First-principles data

| Formula | System | Method | Remark | Solute segregation energy to the lowest-energy site from a substitutional site in bulk Mo (negative if bound) [eV] |
|---|---|---|---|---|
| gold at the Σ13 (431)[-111] symmetric tilt boundary of body-centered cubic Mo | solute coverage of one atom per 1.01 nm² | RPBE | the same calculation in r2SCAN missed its lab check | -0.71 |